Computed values

cadmium silicon diarsenide (P-4m2), face: (0 0 1) by r2SCAN+rVV10 -> share of the equilibrium shape on {001} 3 %
NaLiZnSnS4 (I-4), face: (0 0 1) by r2SCAN+rVV10 (remark: with most of the surface rearranged) -> share of the equilibrium shape on {001} 14 %
Ca5Ir2ICl (Aea2) by DFT-r2SCAN -> share of the equilibrium shape on {001} 65 %
Ca4UON4 (I4/m), face: (0 0 1) by DFT-r2SCAN -> share of the equilibrium shape on {001} 40 %
Na4LiF5 (I4/m), face: (0 0 1) by r2SCAN+rVV10 -> share of the equilibrium shape on {001} 34 %
RhIr(CN)4 (I4/m), face: (0 0 1) by r2SCAN+rVV10 (remark: with most of the surface rearranged) -> share of the equilibrium shape on {001} 48 %
Hf8N (P2/m), face: (0 0 1) by DFT-r2SCAN -> share of the equilibrium shape on {001} 15 %
TiCd2 (P-3m1), face: (0 0 1) by DFT-PBEsol -> share of the equilibrium shape on {001} 17 %
Ir2AgAs2Cl (I4/mmm), face: (0 0 1) by DFT-r2SCAN -> share of the equilibrium shape on {001} 77 %
KPt3Ga4 (P4/mmm), face: (0 0 1) by r2SCAN+rVV10 -> share of the equilibrium shape on {001} 17 %
Sc2SnO2 (I4/mmm) by r2SCAN+rVV10 -> share of the equilibrium shape on {001} 0.0 %
Th2TiC2Se2 (I4/mmm), face: (0 0 1) by DFT-r2SCAN -> share of the equilibrium shape on {001} 67 %
Ir2TlAs2 (I4/mmm), face: (0 0 1) by DFT-r2SCAN -> share of the equilibrium shape on {001} 65 %
SrCa3Se2S2 (I4/mmm), face: (0 0 1) by r2SCAN+rVV10 -> share of the equilibrium shape on {001} 34 %
Ru4Rh5 (I4/mmm) by DFT-r2SCAN -> share of the equilibrium shape on {001} 3 %
Nd2MgGe2 (P4/mbm), face: (0 0 1) by DFT-r2SCAN -> share of the equilibrium shape on {001} 0.0 %
Li2SrC3 (I4/mmm), face: (0 0 1) by DFT-r2SCAN -> share of the equilibrium shape on {001} 4 %
Hg4TeSeS2 (I-42m) by r2SCAN+rVV10 -> share of the equilibrium shape on {001} 11 %
rutile-type cobalt(IV) oxide, face: (0 0 1) by DFT-r2SCAN -> share of the equilibrium shape on {001} 0.0 %
ScTi4N4 (I4/m), face: (0 0 1) by DFT-r2SCAN -> share of the equilibrium shape on {001} 34 %
La2O (P4/mmm) by r2SCAN+rVV10 -> share of the equilibrium shape on {001} 5 %
titanium nitride fluoride (P4/mmm), face: (0 0 1) by r2SCAN+rVV10 -> share of the equilibrium shape on {001} 40 %
Ta2HS (P4/nmm), face: (0 0 1) by r2SCAN+rVV10 -> share of the equilibrium shape on {001} 61 %
Zn2SeS (P-4m2) by r2SCAN+rVV10 -> share of the equilibrium shape on {001} 0.0 %
In2GeTe (P-4m2), face: (0 0 1) by r2SCAN+rVV10 -> share of the equilibrium shape on {001} 0.0 %
AgSn4Se5 (I4/m) by r2SCAN+rVV10 -> share of the equilibrium shape on {001} 21 %
Y4Te4I (I4/m), face: (0 0 1) by DFT-r2SCAN -> share of the equilibrium shape on {001} 32 %
PbPrO (P4/nmm) by DFT-r2SCAN -> share of the equilibrium shape on {001} 1 %
Ba2Nd2Cd2H (I-4), face: (0 0 1) by r2SCAN+rVV10 (remark: with most of the surface rearranged) -> share of the equilibrium shape on {001} 42 %
ZnAu2SnTe4 (I-42m), face: (0 0 1) by r2SCAN+rVV10 -> share of the equilibrium shape on {001} 38 %
AuIn3As2Te2 (P-4m2), face: (0 0 1) by r2SCAN+rVV10 -> share of the equilibrium shape on {001} 62 %